DFT results

Compound & Space group & System & Method & Remark & Energy of substitution [eV] \\
\hline
monoclinic Sc$_{6}$Ru$_{5}$Sn & C2/m & Sc-site La (9-fold site), 1 of 12 replaced & DFT (r2SCAN) & - & 1.71 \\
α-V2O5 & Pmmn & Ir substituting for V, 1 in 8 & r²SCAN+rVV10 & - & 7.02 \\
orthorhombic TiSnS$_{2}$Se$_{2}$ & Imm2 & Ti-site In, 1 of 6 replaced & DFT (r2SCAN) & - & 2.81 \\
2H-WTe$_{2}$ & P6$_{3}$/mmc & W-site Ni, 1 of 8 replaced & rVV10 & doubtful & 1.25 \\
trigonal ordered SnS$_{0.5}$Se$_{1.5}$ & P3m1 & Sn-site Al (site 1 of 4), 1 of 12 replaced & rVV10 & - & -0.65 \\
GaAlNP & Cm & Te substituting for P (site 2 of 3), 1 in 9 & DFT (LDA) & doubtful: it includes the strain energy of another functional's geometry & 2.09 \\
6R-TaSe$_{2}$ & - & Se-site Ge (site 1 of 4), 1 of 16 replaced & DFT (r2SCAN) & doubtful: it includes the strain energy of another functional's geometry & 2.39 \\
delafossite ScCuO$_{2}$ & R$\bar{3}$m & Cu-site Al, 1 of 7 replaced & r²SCAN+rVV10 & - & -0.69 \\
cubic ZrFeNi$_{4}$ & F$\bar{4}$3m & Ni-site Cu, 1 of 16 replaced & DFT (PBEsol) & - & 0.41 \\
cubic Zr$_{6}$AuSn & Pm$\bar{3}$ & Sn-site Sb, 1 of 4 replaced & hybrid DFT (HSE06) & - & -0.38 \\
weberite-type MgAg$_{2}$GaF$_{7}$ & - & F-site Cl (next to 1 Ga), 1 of 28 replaced & DFT (PBEsol) & - & 1.28 \\
hexagonal CaAu$_{5}$ & P6/mmm & Au-site Ni (8-fold site), 1 of 30 replaced & SevenNet-0 (machine-learned potential) & - & 0.44 \\
bridgmanite (MgSiO$_{3}$) & - & Mg-site Pt, 1 of 8 replaced & hybrid DFT (HSE06) & - & 8.99 \\
AsS & P212121 & P substituting for S (site 1 of 2), 1 in 16 & r²SCAN+D3(BJ) & - & 1.59 \\
cubic YRh$_{7}$ & Fm$\bar{3}$m & Rh-site Cu (next to 12 Rh), 1 of 28 replaced & SOGGA & - & 0.80 \\
Ti6O7 & C2/m & N substituting for O (site 3 of 4), 1 in 14 & DFT (r2SCAN) & - & 2.81 \\
orthorhombic CuZnAs & Cmc2$_{1}$ & As-site Si, 1 of 8 replaced & DFT (LDA) & doubtful: it includes the strain energy of another functional's geometry & 0.11 \\
orthorhombic HfPdSb & Pnma & Sb-site Bi, 1 of 8 replaced & DFT (LDA) & doubtful: it includes the strain energy of another functional's geometry & 1.02 \\
tetragonal ScFeCo$_{2}$C & P4/mmm & Co-site Al, 1 of 12 replaced & DFT (PBEsol) & - & 0.91 \\
post-perovskite MgGeO$_{3}$ & - & Ge-site Au, 1 of 6 replaced & vdW-DF-C09 & doubtful: it includes the strain energy of another functional's geometry & 6.12 \\
Mo3S3I & R-3 & Se substituting for I, 1 in 4 & DFT (r2SCAN) & - & 0.15 \\
rhombohedral Al$_{8}$C$_{3}$N$_{4}$ & R$\bar{3}$m & Al-site Mg (next to 3 C), 1 of 24 replaced & r²SCAN+SOC & doubtful: it includes the strain energy of another functional's geometry & 3.07 \\
In3Ga2Al3As8 & Cm & Se substituting for As (site 4 of 8), 1 in 24 & hybrid DFT (HSE06) & doubtful: it includes the strain energy of another functional's geometry & 0.66 \\
orthorhombic RuPdGeSi & Pmn2$_{1}$ & Si-site Zn, 1 of 8 replaced & DFT (r2SCAN) & - & 1.36 \\
orthorhombic Ga$_{7}$P$_{3}$As$_{4}$ & Imm2 & Ga-site Sn (site 4 of 7), 1 of 14 replaced & PET-OMat-S (machine-learned potential) & - & 1.17 \\
cubic Pb$_{2}$AlNbO$_{6}$ & Fm$\bar{3}$m & Pb-site Sn, 1 of 8 replaced & AM05 & doubtful: it includes the strain energy of another functional's geometry & 0.29 \\
triclinic InGa$_{3}$PAs$_{3}$ & P1 & Ga-site Pb (next to 3 As and 1 P), 1 of 12 replaced & DFT (LDA) & doubtful: it includes the strain energy of another functional's geometry & 1.51 \\
chalcopyrite MgSiP$_{2}$ & I$\bar{4}$2d & Mg-site Sn, 1 of 10 replaced & hybrid DFT (HSE06) & doubtful: it includes the strain energy of another functional's geometry & 3.08 \\
pyrite-type GeN2 & Pa-3 & Te substituting for Ge, 1 in 8 & hybrid DFT (HSE06) & doubtful: it includes the strain energy of another functional's geometry & 5.91 \\
ZnAl2O4 spinel & Fd-3m & Hf substituting for Al, 1 in 16 & hybrid DFT (HSE06) & doubtful: it includes the strain energy of another functional's geometry & 2.81 \\
EuHgGeSe4 & Ama2 & Al substituting for Ge, 1 in 4 & PET-OMat-S (machine-learned potential) & - & -1.48 \\
V3Co & Pm-3n & Li substituting for Co, 1 in 8 & hybrid DFT (HSE06) & - & 2.42 \\